HSE06 (relaxed in HSE06) run on an interstitial O2 molecule in amorphous InGaZnO4 of low density (5.53 g/cm³), at a site beside a void where it rests at charge 0 as a triplet O2 molecule, with O bonded to no metal, and O bonded to Zn at 2.38 Å (remark: a learned potential made the glass; not checked against measurements, and a related check on crystals missed; one site in one model) finished: trap depth Ec − Et (0/-2) = 0.39 eV, trap depth Ec − Et (0/-1) = 0.57 eV, trap depth Ec − Et (-1/-2) = 0.21 eV
r2SCAN meta-GGA run on a-In-Ga-Zn-O (In:Ga:Zn = 4:2:3) containing an H_i defect, independent structural model 1 with 168 atoms (remark: a learned potential made the glass; not checked against measurements; the RPA puts such levels lower in energy) finished: thermodynamic transition level (+1/-1) below EC (most favorable site per charge state, only hydride configurations at q = -1) = -1.20 eV
HSE06 hybrid DFT run on O_i in a-In-Zn-O (In:Zn = 5:1), where at net charge 0 the defect is a peroxide dumbbell, its two O ends bound to In at 2.11/2.17 Å and 2.12/2.16 Å respectively (remark: a learned potential made the glass; not checked against measurements, and a related check on crystals missed; a single hole may be bound too weakly; one site in one model; includes a lasting rearrangement of the glass; a lower form of another sort isn't counted) finished: trap depth Ec − Et (0/-1) = -0.40 eV, trap depth Ec − Et (-1/-2) = 1.28 eV, trap level Et − Ev (0/-1) = 2.43 eV, trap level Et − Ev (-1/-2) = 0.75 eV
DD-PBE0 run on self-trapped holes (a peroxide at charge +2) in amorphous In-Ga oxide (In:Ga = 3:1), mean over sites at the top of the valence band (remark: a learned potential made the glass; not checked against measurements, and a related check on crystals missed) finished: trap depth Ec − Et (+2/0) = 1.49 eV, trap level Et − Ev (+2/0) = 1.52 eV
HSE06 hybrid DFT run on O-site vacancy in amorphous quaternary In–Ga–Zn–O, In:Ga:Zn = 10:1:1, site-averaged, N = 8, O-site neighbors: 3 In (remark: a learned potential made the glass; not checked against measurements; the RPA puts such levels lower in energy; leaves out sites that trap nothing; some of its traps are shallow in r2SCAN, and may ionise in a larger cell) finished: +2/0 defect level depth below the conduction band edge (positive = below EC), after any hop to a lower-energy site in each charge state = -0.61 eV
r2SCAN meta-GGA run on substitutional N on the O site in amorphous In-Ga-O (In:Ga = 1:2), O site, original bond lengths 1.83 Å (Ga), 2.06 Å (In), 2.15 Å (In) (remark: a learned potential made the glass; not checked against measurements, and a related check on crystals missed; the RPA puts such levels lower in energy; one site in one model) finished: trap depth Ec − Et (+1/-1) = 0.72 eV
HISS run on self-trapped holes (a peroxide at charge +2) in amorphous In-Ga oxide (In:Ga = 2:1), on atoms within a few Å of an O site at the top of the valence band, originally bonded to In at 2.06 Å, In at 2.10 Å, In at 2.28 Å (remark: a learned potential made the glass; not checked against measurements, and a related check on crystals missed; one site in one model) finished: trap depth Ec − Et (+2/0) = 1.78 eV, trap level Et − Ev (+2/0) = 1.58 eV
HSE06 (relaxed in HSE06) run on interstitial O in amorphous In-Ga-Zn oxide (In:Ga:Zn = 3:2:1), at a site where it rests at charge 0 as a peroxide ion, with O bonded to In at 2.14 Å, In at 2.14 Å, and O bonded to Zn at 1.96 Å, In at 2.24 Å, Zn at 2.30 Å (remark: a learned potential made the glass; not checked against measurements, and a related check on crystals missed; the RPA puts such levels lower in energy; one site in one model) finished: trap depth Ec − Et (0/-2) = 1.10 eV
r2SCAN meta-GGA run on substitutional fluorine impurity (F_O) in amorphous In-Ga-Zn-O of composition In:Ga:Zn = 3:1:2, site mean (remark: a learned potential made the glass; not checked against measurements; some sites trap no further electrons; some of its traps are shallow in r2SCAN, and may ionise in a larger cell) finished: trap depth Ec − Et (+1/-1) = -1.00 eV
r2SCAN meta-GGA run on substitutional nitrogen impurity (N_O) in amorphous In-Ga-Zn-O of composition In:Ga:Zn = 1:3:2, O site originally coordinated by Ga (1.82 Å) and three Zn (1.99, 2.00 and 2.02 Å) (remark: a learned potential made the glass; not checked against measurements, and a related check on crystals missed; the RPA puts such levels lower in energy; one site in one model) finished: trap depth Ec − Et (+1/-1) = 1.00 eV
DD-PBE0 run on interstitial O in non-crystalline In₂O₃, site mean (remark: a learned potential made the glass; not checked against measurements, and a related check on crystals missed) finished: trap depth Ec − Et (0/-2) = 0.75 eV, trap level Et − Ev (0/-2) = 1.85 eV
HISS run on an interstitial O2 molecule in amorphous Ga-Zn oxide (Ga:Zn = 1:2), at a site beside a void where it rests at charge 0 as a triplet O2 molecule, with O bonded to no metal, and O bonded to no metal (remark: a learned potential made the glass; not checked against measurements, and a related check on crystals missed; one site in one model) finished: trap depth Ec − Et (0/-1) = 1.06 eV